Calculated properties

r2SCAN ΔSCF on r2SCAN+rVV10 geometries predicts that an N atom (in N2O; bonded to N, and to C of the surface) of reacted N2O (turned into CH3N2O (with CH3 from the slab, on Si)) on (111)-oriented silicon with its outermost atoms capped 1:1 by CH3 (adsorbed at a surface density of 0.87 × 10¹⁴ per cm²) (remark: not checked against measurements; other products may be lower; less sure, as electrons probably drifted into a level that the hole pulls down) has a core-level N 1s binding-energy shift (relative to N bonded to N in gaseous N2O) of -5.13 eV and a final-state (screening) part of the N 1s shift (relative to N bonded to N in gaseous N2O) of -4.06 eV. r²SCAN predicts that an O atom (neighbours Ga at 1.84 Å (which has 4 O), Ga at 1.85 Å (4 O), Ga at 2.09 Å (4 O); 2.84 Å from the defect) at an O vacancy with one H 2.5 Å away (charge 0; as H on metal; the missing O was bonded to 3 Ga; the metals nearest to the vacant site are Ga at 1.8 Å, Ga at 1.8 Å, Ga at 2.5 Å, Ga at 3.1 Å and Ga at 3.4 Å) in Ga2O3 with an amorphous structure (remark: not checked against measurements; a learned potential made the glass; this form is never the stable one in HSE06) has an isotropic ¹⁷O hyperfine coupling of -93.0 MHz, a principal ¹⁷O hyperfine value (smallest in size) of -82.0 MHz, a principal ¹⁷O hyperfine value (middle in size) of -83.0 MHz and a principal ¹⁷O hyperfine value (largest in size) of -115 MHz. rev-vdW-DF2 gives the band of the bend of SiH bonded to two Ge and Si (2 modes per cell) at the reacting site after the step SiH3CH3(g) → SiH2CH3* + H* (at the two atoms of one dimer (bare Si and bare Si)) on clean Si0.25Ge0.75(001)-2×1 (2.5 nm² cell) (remark: not checked against measurements; the product may have lower forms) an infrared intensity (per cell, field normal to the surface) of 0.2 km/mol. r²SCAN gives a Zn atom (bonded to 4 O and 1 H; to 4 O without the defect; 1.81 Å from the defect) at interstitial H (charge -1; as H on metal; nearest metals Zn at 1.6 Å, Zn at 1.8 Å, Zn at 2.2 Å, Zn at 3.3 Å and Zn at 3.3 Å) in amorphous indium zinc oxide with an atomic In:Zn ratio of 1:5 (remark: such values missed their lab check; a learned potential made the glass; usually not the lowest form at this charge; includes a lasting rearrangement of the glass) a quadrupole coupling C_Q of ⁶⁷Zn of 19.0 MHz and a field-gradient asymmetry η of 0.87. PBEsol on HSE06 geometries predicts that the complex formed by a substitutional Mn impurity at the Ga site and a substitutional Mg impurity at the Ga site in alpha-GaN (charge +1, spin 1, about Cs symmetry, nucleus: Mn with 4 N at 1.76 to 1.82 Å, part of the defect and with the most spin) has a net spin on the atom (in its Voronoi cell) of 1.758 electrons. r2SCAN+rVV10//rev-vdW-DF2 predicts that the reaction SiHCl3* → SiHCl2* + Cl* on Si-terminated TaSi2(10-12) precovered with 7.9 Br per nm² (1.53 nm² cell) (remark: the same calculation in rev-vdW-DF2 missed its lab check on clean surfaces' barriers; the layer has a lower arrangement that the search missed; the surface itself rearranges; the layer rearranges into a higher form than its reference, and a lower one may exist; may include a further rebuilding of the surface; only an estimate, as no saddle converged) has an energy of the transition state relative to the gas-phase reactant of 2.35 eV. HSE06 gives the complex formed by a substitutional Y impurity at the Al site and a substitutional C impurity at the Al site in alpha-Al2O3 (charge +2, spin 1/2, about C1 symmetry, nucleus: Y with 6 O at 2.02 to 2.38 Å, part of the defect, 4.23 Å from the atom with the most spin) (remark: the isotropic part lacks core polarization) a principal ⁸⁹Y hyperfine value (smallest in size) of -2.64 MHz, a principal ⁸⁹Y hyperfine value (middle in size) of -2.69 MHz and a principal ⁸⁹Y hyperfine value (largest in size) of -5.20 MHz. r2SCAN ΔSCF on r2SCAN+rVV10 geometries gives an N atom (in C16H41HfN4; bonded to 2 C and Hf; N-C 1.46 to 1.47 Å, N-Hf 2.03 Å) of reacted Hf(NEt2)4 (turned into C16H41HfN4 (with H from the slab, on O)) on hydroxylated m-ZrO2(-111) slab with 4.5 bridge-bonded OH per nm² of surface (adsorbed at a surface density of 0.56 × 10¹⁴ per cm²) (remark: its lab check passed, but had no case like this; other products may be lower) a core-level N 1s binding energy (from the vacuum level of the adsorbate-free surface, calibrated to one measured line) of 402.28 eV. r2SCAN+rVV10 predicts that W(NtBu)2(NMe2)2 adsorbed on bare β-Si3N4(0001) (adsorbed as the whole molecule, 0.67 per square nanometre) (remark: partly dissociated, with a bond stretched by over 18%; the surface is metastable, as it has a lower form) has a shortest bond from adsorbate W to surface N of 2.34 Å, a shortest bond from adsorbate N to surface Si of 1.73 Å, a largest change in W-N bond length on adsorption of 0.440 Å, a largest change in C-N bond length on adsorption of 0.065 Å and a largest change in C-C bond length on adsorption of 0.036 Å. PBE0-D3(BJ)//ωB97X-D3(BJ) predicts that the gas-phase dissociative ionization e⁻ + HfCp(NMe2)3 → HfCp(NMe2)2 + NMe2⁺ (rearranged) + 2 e⁻ (remark: not checked against measurements) has a thermochemical threshold energy at 0 K of 9.62 eV. LAK with a full core hole on r2SCAN geometries predicts that a random O atom in a-InGaZnO (In:Ga:Zn = 1:4:1) (undefected) (remark: such values missed their lab check; a learned potential made the glass) has a centroid of the O K-edge absorption (over 528 to 548 eV, with 1 eV broadening, calibrated to ZnO's measured peak, mean over the 3 sites where it's bonded to 1 In, 2 Ga and 1 Zn) of 538.57 eV and a centroid of the O K-edge absorption (over 528 to 548 eV, with 1 eV broadening, calibrated to ZnO's measured peak, mean over the 4 sites where it's bonded to 1 In, 1 Ga and 1 Zn) of 538.58 eV. PBEsol ΔSCF on r2SCAN+rVV10 geometries gives an N atom (bonded to 2 C and Ta, and to Mo of the surface; one of 2 alike) of intact adsorbed Ta(NtBu)(NEt2)3 on bare Mo(110) surface (adsorbed at a surface density of 0.65 × 10¹⁴ per cm²) (remark: its lab check passed, but had no case like this) a core-level N 1s binding energy (from the Fermi level, calibrated to one measured line) of 398.41 eV. HSE06 + transition-state theory with a kT/h prefactor gives a Si dangling bond back-bonded to three O atoms near the interface of SiO2 on Si0.75Ge0.25(001) strained to Si (3.6 Å into the amorphous SiO2 from interface 2, total charge 0, reaction: Si-H + NH3 → Si-NH2 + H2) (remark: one path at one site in one model; an end point may not be fully relaxed; the products have a lower arrangement; not checked against measurements) a log10 of the zero-point-corrected reverse rate per second (at 125 °C) of -8.0 and a log10 of the zero-point-corrected reverse rate per second (at 400 °C) of 0.8. rev-vdW-DF2 predicts that an ordered monolayer of the phosphonic acid C10H6F17O3P (R-PO(OH)2 → RPO3* + H2, R = 1H,1H,2H,2H-perfluorodecyl) on bare NiAl(110) (3.46 molecules per nm², 2 per cell) has a number of gauche bonds in the tails of 0 per cell, a mean number of bonds to the surface of 3.5 per molecule, a mean bond length from the molecule's O to the surface's Al of 1.89 Å and a bond length from the molecule's O to the surface's Ni of 2.17 Å. ωB97X-D3(BJ) gives the oxidative addition reaction Mo(CH2CHCHCH2)2 + Si2H6 → Mo(CH2CHCHCH2)2(SiH3)2 in the gas phase (remark: a species has a lower, rearranged form; the bond is only partly broken in the product) a reaction entropy at 298 K and 1 bar of -209.1 J/(mol K) and a zero-point contribution to the reaction enthalpy of 21.6 kJ/mol. r2SCAN+rVV10 with HSE06 band edges predicts that a substitutional Br impurity at the Te site in rhombohedral Sb2Te3 (R-3m, No. 166) (3a site, 6-fold coordinated by Sb, average neighbour distance 3.17 Å, at the chemical potentials giving the lowest formation energy, μ_Br = -1.08 eV and μ_Te = -0.22 eV referenced to the elements) (remark: an unsure finite-size correction; not checked against measurements) has a formation energy with Fermi level at valence band top (charge +1) of 0.27 eV, a formation energy with Fermi level at valence band top (charge -1) of 1.41 eV and a formation energy with Fermi level in mid gap of 0.48 eV. PBEsol predicts that the band of the C-H stretch of CH2 bonded to C and N (the higher in wavenumber of 2 such; 7 modes per cell) at the reacting site after the step O-H* + Hf(NEt2)4 → O-Hf(NEt2)3* + HNEt2 on (101)-oriented alpha-cristobalite SiO2 with 4.9 Q3 Si-OH surface sites per nm² (1.6 nm² per periodic cell) (remark: such values missed their lab check in r2SCAN+rVV10; the product may have lower forms) has a harmonic wavenumber (intensity-weighted mean) of 2900 cm-1. r²SCAN predicts that vacancy-mediated migration of Re in AlSc (Pm-3m, No. 221) (Re substituting for Sc together with an Sc vacancy as the initial state, whose lowest-energy solute-vacancy complex places Re on an Al site) has a Bader charge of Re (in the lowest state) of -2.61 e, a magnetic moment of Re (in the lowest state) of 0 μB, a relaxation volume (in the lowest state) of -22.2 Å³, a shortest Re-Al distance (in the lowest state) of 2.73 Å and a shortest Re-Sc distance (in the lowest state) of 2.83 Å. r2SCAN + T-matrix and Boltzmann transport predicts that P at an interstitial site in cubic In2O3 (defect charge +5, concentration 1e20 cm⁻³, carrier-phonon scattering not included) (remark: this method missed its lab check on dopants that give free carriers; the defect's scattering is probably a little low; rough, as an atom is too loosely held to be harmonic) has a lattice thermal conductivity at 300 K (with only the defect's force-constant change, as if it had no mass) of 5.39 W/(m K). HSE06 predicts that B on Si's site next to Mg on Si's site in 4H-SiC (P63mc) (4H polytype, charge +1, spin 1, on the quasi-cubic site of Si and the quasi-cubic site of Si, about C1 symmetry, nucleus: Mg with 4 C at 2.15 to 2.29 Å, part of the defect, 2.15 Å from the atom with the most spin) (remark: the isotropic part lacks core polarization) has an isotropic ²⁵Mg hyperfine coupling a of 15.6 MHz and an axial ²⁵Mg hyperfine coupling b (A∥ = a + 2b) of 1.36 MHz. r²SCAN predicts that InP:Ti (F-43m, N_Ti = 6.1×10²⁰ cm⁻³, 3.12% of In sites) (q = 0 dopants in a periodic supercell, undoped-host r2SCAN+rVV10 lattice parameters, -42m site symmetry, scalar-relativistic) (remark: not checked against measurements; another form is close in energy, and other methods may prefer it) has a share of the conduction band edge on Ti of 0.3 % and a spin splitting of the conduction band edge (minority minus majority) of 0.004 eV. ωB97M-V/SMD//B3LYP-D4 gives the cleavage of the Si–O bond by aqueous HF2⁻ in the SiF3-OSiH3 cluster model of SiO2 (6 extra explicit H2O, [etchant] = 1 M, associative pathway) (remark: this method missed its lab check) a Gibbs energy barrier at 25 °C (largest rise from the reactants or any minimum reached first) of 29.4 kJ/mol, a log10 of the Eyring rate per bond in s⁻¹ (25 °C, 1 mol/L of etchant) of 7.6 and a log10 of the second-order Eyring rate constant per bond in L mol⁻¹ s⁻¹ (25 °C, dilute limit) of 7.6. LAK on r2SCAN geometries predicts that an O atom (bonded to 1 Ga and 3 Zn; 2.89 Å from the defect) at an O vacancy (charge +2; the missing O was bonded to 1 Ga and 3 Zn; nearest metals Zn at 2.3 Å, Zn at 2.8 Å, Zn at 3.3 Å, Zn at 3.3 Å and Zn at 3.6 Å) in amorphous gallium zinc oxide with an atomic Ga:Zn ratio of 1:2 (remark: such values missed their lab check; a learned potential made the glass; includes a lasting rearrangement of the glass) has a quadrupole coupling C_Q of ¹⁷O of 2.30 MHz. r²SCAN gives O trapped at a vacancy of Nb in NbC (Fm-3m) (O next to 5 Nb, host C displaced off the lattice sites) a Bader charge of O of -1.35 e and a Bader volume of O of 11.5 Å³. RPBE//rev-vdW-DF2 gives the reaction W((CH3)3CN)2(N(CH3)2)2(g) + 3 SiH2Cl2(g) → WSi2(s) + 2 CH3C(CH2)CH3(g) + 2 CH3NCH2(g) + SiCl2(g) + 4 HCl(g) + 2 NH3(g) (remark: this method missed its lab check, putting depositions too far uphill) an electronic reaction energy of 4.65 eV, a reaction free energy with each gas at 1 bar (200 °C) of -0.55 eV, a reaction free energy with each gas at 1 bar (300 °C) of -1.57 eV and a reaction free energy with each gas at 1 bar (400 °C) of -2.58 eV. RPBE//rev-vdW-DF2 gives the reaction Ti(N(CH3)2)3Cp(g) + NH3(g) → TiN(s) + CpH(g) + HN(CH3)2(g) + 2 CH3NCH2(g) + 3/2 H2(g) (remark: this method missed its lab check, putting depositions too far uphill) an electronic reaction energy of 1.27 eV, a reaction free energy with each gas at 1 bar (200 °C) of -1.66 eV, a reaction free energy with each gas at 1 bar (300 °C) of -2.17 eV and a reaction free energy with each gas at 1 bar (400 °C) of -2.67 eV. r²SCAN predicts that a nitrogen dangling bond with two Ga neighbours and one Al neighbour plus an added F atom, near the interface of Si3N4 grown on the polar faces of Al0.25Ga0.75N (1.0 Å deep in Al0.25Ga0.75N, interface 2, N-face (000-1) Al0.25Ga0.75N/Si3N4) (remark: one site in one model; the defect moves or rebonds away from this site; the site was built around H, so may be tight; a lower structure may be missing; the passivant doesn't stay bonded at the defect; its depth differs with its charge; not checked against measurements) has a binding energy (positive if bound) relative to interstitial F 6.0 Å into the Al0.25Ga0.75N (Fermi level at mid-gap of Al0.25Ga0.75N) of 2.14 eV and a binding energy (positive if bound) relative to interstitial F 6.0 Å into the Al0.25Ga0.75N (Fermi level at the CBM of Al0.25Ga0.75N) of 2.14 eV. rev-vdW-DF2 gives Ti(CH3)Cp2 adsorbed on Si-terminated TiSi(210) (axes b < c < a) (remark: this method missed its lab check) a formation energy (against Ti(s), CH4(g) and H2(g)) of 9.43 eV. r2SCAN on r2SCAN+rVV10 geometries gives a surface W atom (bonded to 10 W, and to C of the adsorbate; 0.1 Å above the adsorbate-free surface's top heavy atom; one of 2 alike) beside the adsorbed product of the step Ni(CO)4 → Ni(CO)3* + CO* on bare W(110) (coverage 0.88 per nm²) (remark: the product may have lower forms) a Bader charge of W (ground state) of 0.36 e, a Bader charge of W (with the core hole, counting its charge) of -0.23 e and a range of the initial-state W 4f7/2 shifts over the like atoms (highest less lowest) of 0.06 eV. rev-vdW-DF2 predicts that an ordered monolayer of the carboxylic acid C5H10O2 (R-COOH → RCOO* + ½ H2, R = butyl) on clean nickel (111) surface (coverage 5.5 molecules nm⁻², 2 per surface cell) (remark: not checked against measurements) has a reaction energy per molecule (from the uncoated surface and the gas, negative if favourable) of -1.07 eV, a reaction energy per area (from the uncoated surface and the gas, negative if favourable) of -5.9 eV/nm² and a work function of the uncoated surface of 5.37 eV. r2SCAN+rVV10 gives Ta adatom on bare WC(0001), W-terminated a distance to the nearest W atom (at its lowest site) of 2.60 Å, a height above the clean surface's outermost atom (at its lowest site) of 1.96 Å, a Bader charge (at its lowest site) of 0.34 e and a magnitude of its Hirshfeld spin moment (at its lowest site) of 0.00 μB. PBEsol on r2SCAN geometries predicts that Zn substituting for Nb in amorphous NbN (average over sites) (remark: not checked against measurements; a learned potential made the glass) has a substitution energy (against bulk Zn and bulk Nb) of 2.52 eV.